Relaxed structures from a DFT study of Pt on Si's site in SiGe (F-43m); an ordered alloy

They can include metastable forms, forms that only their symmetry keeps from distorting, and reference structures, such as a clean host or a free molecule. Many lattices were held, and may come from another functional. Learned potentials proposed many of the starting structures, and made any amorphous part.

A supercell with the defect (108 Ge, 1 Pt and 107 Si atoms, charge -2), relaxed in r2SCAN:
216
Lattice="-0.0001 0 -16.6403 16.6402 0 0.0001 0 -16.6402 0" pbc="T T T"
Ge 11.091 -16.637 -16.638
Ge 11.09 -5.554 -16.639
Ge 13.857 -2.771 -16.624
Ge 2.823 -2.661 -16.587
Ge 16.551 -0.165 -16.611
Ge 5.543 -0.008 -16.636
Si 1.339 -15.347 -15.294
Si 6.932 -15.255 -15.261
Si 4.133 -12.525 -15.281
Si 9.706 -12.473 -15.255
Si 15.254 -12.494 -15.258
Si 1.386 -9.707 -15.263
Si 6.92 -9.715 -15.259
Si 12.49 -9.702 -15.258
Si 4.158 -6.921 -15.255
Si 9.703 -6.943 -15.255
Si 15.276 -6.895 -15.276
Si 12.472 -4.165 -15.255
Si 1.437 -4.101 -15.26
Si 9.704 -1.387 -15.254
Si 12.477 -15.249 -15.25
Si 6.934 -4.164 -15.249
Si 4.23 -1.402 -15.184
Si 15.167 -1.386 -15.165
Ge 0.009 -13.899 -13.889
Ge 5.543 -13.871 -13.871
Ge 11.09 -13.863 -13.869
Ge 2.771 -11.11 -13.884
Ge 8.316 -11.092 -13.869
Ge 13.872 -11.098 -13.872
Ge 0.002 -8.309 -13.879
Ge 5.541 -8.319 -13.873
Ge 11.097 -8.323 -13.868
Ge 8.322 -5.552 -13.868
Ge 2.763 -5.541 -13.867
Ge 13.871 -5.545 -13.868
Ge 11.089 -2.776 -13.864
Ge 16.636 -2.774 -13.864
Ge 2.778 -0.008 -13.871
Ge 8.319 0 -13.865
Ge 13.808 -16.635 -13.805
Ge 5.599 -2.776 -13.815
Si 4.152 -15.255 -12.482
Si 9.705 -15.251 -12.482
Si 15.247 -15.251 -12.477
Si 1.38 -12.491 -12.493
Si 6.928 -12.48 -12.485
Si 12.481 -12.479 -12.483
Si 4.154 -9.715 -12.493
Si 9.706 -9.707 -12.481
Si 15.256 -9.701 -12.492
Si 1.394 -6.937 -12.48
Si 6.93 -6.936 -12.483
Si 12.484 -6.934 -12.483
Si 4.164 -4.164 -12.48
Si 9.705 -4.164 -12.48
Si 15.259 -4.161 -12.477
Si 1.385 -1.387 -12.48
Si 6.965 -1.388 -12.449
Si 12.444 -1.392 -12.446
Ge 11.077 -16.639 -11.079
Ge 2.774 -13.862 -11.094
Ge 8.317 -13.865 -11.097
Ge 13.869 -13.861 -11.091
Ge 0.001 -11.091 -11.101
Ge 5.545 -11.092 -11.098
Ge 11.095 -11.095 -11.094
Ge 2.771 -8.329 -11.096
Ge 8.32 -8.319 -11.094
Ge 13.87 -8.323 -11.096
Ge 0 -5.555 -11.092
Ge 5.545 -5.552 -11.092
Ge 11.098 -5.548 -11.094
Ge 2.774 -2.777 -11.095
Ge 8.335 -2.776 -11.079
Ge 13.867 -2.776 -11.09
Ge 0.001 0.002 -11.092
Ge 5.549 0 -11.094
Si 6.931 -15.251 -9.708
Si 12.479 -15.251 -9.709
Si 1.386 -15.249 -9.707
Si 4.158 -12.473 -9.707
Si 9.706 -12.481 -9.707
Si 15.254 -12.471 -9.709
Si 1.389 -9.707 -9.707
Si 6.932 -9.707 -9.707
Si 12.481 -9.706 -9.706
Si 4.159 -6.942 -9.71
Si 9.708 -6.933 -9.706
Si 15.255 -6.94 -9.704
Si 1.386 -4.164 -9.708
Si 6.934 -4.163 -9.708
Si 12.481 -4.161 -9.704
Si 4.16 -1.387 -9.709
Si 9.709 -1.389 -9.704
Si 15.254 -1.386 -9.706
Ge 2.775 -16.637 -8.322
Ge 8.335 -16.638 -8.337
Ge 13.865 -16.637 -8.323
Ge 0 -13.858 -8.323
Ge 5.544 -13.863 -8.323
Ge 11.097 -13.865 -8.317
Ge 2.771 -11.088 -8.318
Ge 8.32 -11.094 -8.319
Ge 13.87 -11.088 -8.315
Ge 0.003 -8.321 -8.311
Ge 5.545 -8.323 -8.316
Ge 11.096 -8.319 -8.317
Ge 2.775 -5.553 -8.322
Ge 13.87 -5.55 -8.319
Ge 8.319 -5.548 -8.316
Ge 0.003 -2.776 -8.32
Ge 5.549 -2.776 -8.324
Ge 11.086 -2.773 -8.327
Si 6.968 -1.392 -6.97
Si 12.456 -1.382 -6.958
Si 9.705 -15.25 -6.934
Si 4.164 -15.248 -6.936
Si 15.256 -15.249 -6.941
Si 1.394 -12.477 -6.934
Si 6.93 -12.478 -6.932
Si 12.484 -12.478 -6.93
Si 4.155 -9.701 -6.924
Si 9.707 -9.706 -6.932
Si 15.259 -9.709 -6.919
Si 1.383 -6.92 -6.92
Si 6.931 -6.934 -6.93
Si 12.484 -6.934 -6.929
Si 4.158 -4.163 -6.94
Si 9.709 -4.161 -6.932
Si 15.251 -4.159 -6.932
Si 1.387 -1.385 -6.935
Ge 5.609 -16.634 -5.605
Ge 16.634 -16.634 -5.554
Ge 2.789 -2.77 -5.554
Ge 13.823 -2.773 -5.591
Ge 11.09 -16.638 -5.548
Ge 2.763 -13.873 -5.546
Ge 8.323 -13.861 -5.545
Ge 13.87 -13.868 -5.543
Ge 0.003 -11.107 -5.532
Ge 5.542 -11.097 -5.541
Ge 11.099 -11.089 -5.543
Ge 2.773 -8.308 -5.531
Ge 8.318 -8.323 -5.544
Ge 13.877 -8.312 -5.537
Ge 11.094 -5.55 -5.543
Ge 0.017 -5.51 -5.519
Ge 5.545 -5.545 -5.543
Ge 8.324 -2.776 -5.546
Si 1.431 -15.315 -4.155
Si 6.938 -15.25 -4.167
Si 12.472 -15.248 -4.158
Si 4.156 -12.493 -4.16
Si 9.705 -12.47 -4.16
Si 1.386 -9.706 -4.152
Si 6.922 -9.7 -4.157
Si 12.494 -9.709 -4.154
Si 9.709 -6.939 -4.159
Si 15.262 -6.912 -4.151
Si 6.936 -4.161 -4.154
Si 12.481 -4.159 -4.162
Si 4.249 -1.382 -4.246
Si 9.707 -1.386 -4.16
Si 15.183 -1.369 -4.23
Si 15.278 -12.52 -4.135
Si 4.137 -6.894 -4.137
Si 1.36 -4.061 -4.119
Ge 2.805 -0.159 -2.863
Ge 8.322 -16.638 -2.772
Ge 13.859 -16.634 -2.779
Ge 0.018 -13.948 -2.756
Ge 5.528 -13.895 -2.766
Ge 11.091 -13.858 -2.773
Ge 2.768 -11.107 -2.768
Ge 8.314 -11.09 -2.772
Ge 13.881 -11.107 -2.771
Ge 0.007 -8.307 -2.766
Ge 5.534 -8.308 -2.771
Ge 11.102 -8.321 -2.771
Ge 8.321 -5.554 -2.773
Ge 13.892 -5.513 -2.757
Ge 5.548 -2.773 -2.778
Ge 11.093 -2.776 -2.771
Ge 16.609 -2.571 -2.8
Ge 2.763 -5.47 -2.75
Si 4.124 -15.343 -1.436
Si 9.706 -15.248 -1.387
Si 1.384 -12.517 -1.389
Si 6.922 -12.489 -1.393
Si 12.48 -12.478 -1.379
Si 4.151 -9.707 -1.388
Si 9.707 -9.707 -1.384
Si 15.262 -9.706 -1.387
Si 1.387 -6.896 -1.386
Si 6.933 -6.937 -1.379
Si 12.492 -6.922 -1.39
Si 9.705 -4.164 -1.387
Si 15.291 -4.064 -1.413
Pt 1.416 -1.363 -1.361
Si 6.934 -1.387 -1.388
Si 12.478 -1.385 -1.386
Si 15.26 -15.317 -1.343
Si 4.152 -4.098 -1.335
Ge 2.751 -13.95 -0.023
Ge 8.319 -13.862 0
Ge 13.869 -13.875 -0.011
Ge 0.005 -11.107 -0.005
Ge 5.529 -11.11 -0.002
Ge 11.096 -11.089 -0.002
Ge 2.769 -8.308 -0.004
Ge 8.316 -8.329 -0.002
Ge 13.882 -8.308 0
Ge 0.022 -5.471 -0.01
Ge 5.545 -5.54 -0.01
Ge 8.319 -2.777 0.001
